First-principles data

crystal, symmetry, theory, calculated E_gap [eV]
Y5Mo2O12, No. 5, r2SCAN+U, 1.25